| compound | space group | case | functional | remark | E_form [eV per atom] |
|---|---|---|---|---|---|
| tetragonal YbSnWO₆ | No. 99 | - | GGA-PBEsol | - | -2.37 |
| tetragonal Fe₆CoPt | No. 123 | - | PET-OMat-S (machine-learned potential) | - | -0.06 |
| tetragonal ordered Mg₀.₅Cd₀.₅Se | No. 122 | - | GGA-PBEsol | - | -0.89 |
| tetragonal IrCoAl₂ | No. 123 | - | GGA-PBE | - | -0.78 |
| rhombohedral Cu₂Zn₃O₅ | No. 160 | - | MACE-MPA-0 (machine-learned potential) | - | -1.15 |
| cubic cadmium hafnate | - | - | GGA-PBE | doubtful: it includes the strain energy of another functional's geometry | -2.16 |
| orthorhombic AuNiF₄ | No. 65 | - | PBE+U | - | -1.62 |
| monoclinic CuGaSeTe | No. 9 | - | MACE-MPA-0 (machine-learned potential) | - | -0.39 |
| tetragonal ordered GaP₀.₅Sb₀.₅ | No. 115 | - | GGA-PBEsol | doubtful: it includes the strain energy of another functional's geometry | -0.18 |
| SrAg3AuSb2 | R3m | - | DFT-LDA | doubtful: it includes the strain energy of another functional's geometry | -0.31 |
| trigonal ordered MoS₀.₅Se₁.₅ | No. 164 | P-3m1 ordering, 20% unlike pairs | DFT-LDA | doubtful: it includes the strain energy of another functional's geometry | -0.82 |
| tetragonal PbGeO₂Te | No. 107 | - | MACE-MPA-0 (machine-learned potential) | - | -0.83 |
| monoclinic ordered SnS₁.₂₅Se₀.₇₅ | No. 6 | Pm ordering, 46% unlike pairs | revTPSS | doubtful: it includes the strain energy of another functional's geometry | -0.43 |
| orthorhombic Ba₂BiNbO₆ | No. 38 | - | RPBE | doubtful: it includes the strain energy of another functional's geometry | -2.31 |
| tetragonal ordered PbZr₀.₅Ti₀.₅O₃ | No. 99 | - | MS2 | doubtful: it includes the strain energy of another functional's geometry | -2.56 |
| β1-NiZn | - | - | PET-OMat-S (machine-learned potential) | - | -0.25 |
| WMo3S8 | Imm2 | - | r2SCAN+rVV10 | doubtful: it includes the strain energy of another functional's geometry | -1.04 |
| orthorhombic MnFeNi | No. 44 | - | GGA-PBEsol | doubtful | 0.03 |
| monoclinic GeSi₂N₄ | No. 6 | - | MACE-MPA-0 (machine-learned potential) | - | -0.79 |
| hexagonal NbPCl | No. 187 | - | PBE+D3(BJ) | - | -0.59 |
| orthorhombic Ti₄CN₃ | No. 65 | - | TPSS | doubtful: it includes the strain energy of another functional's geometry | -1.64 |
| monoclinic ordered Sc₀.₂In₀.₄Al₀.₄N | No. 12 | - | GGA-PBEsol | doubtful: it includes the strain energy of another functional's geometry | -0.74 |
| trigonal TiSiC₂ | No. 156 | - | r2SCAN meta-GGA | doubtful: it includes the strain energy of another functional's geometry | -0.24 |
| monoclinic K₄AgAuP₂ | No. 8 | - | GGA-PBE | doubtful: it includes the strain energy of another functional's geometry | -0.43 |
| monoclinic SnSi₅C₆ | No. 8 | - | SevenNet-l3i5 (machine-learned potential) | - | -0.05 |
| trigonal ordered MoS₁.₇₅Se₀.₂₅ | No. 156 | - | PBE+D3(BJ) | - | -0.97 |
| monoclinic WSeTe | No. 6 | - | GGA-PBEsol | doubtful: it includes the strain energy of another functional's geometry | -0.25 |
| In6PAs5 | P3m1 | - | PET-OMAD-S (machine-learned potential) | - | -0.20 |
| hexagonal Ti₃AlSi₂ | No. 194 | - | GGA-PBE | - | -0.29 |
| hexagonal Ti₆GaPb | No. 187 | - | r2SCAN meta-GGA | - | -0.21 |
| BaSrO4 | I422 | - | PBEsol+D3 | - | -2.03 |
| monoclinic ordered Ga₁.₅Al₀.₅O₃ | No. 8 | - | GGA-PBE | - | -2.07 |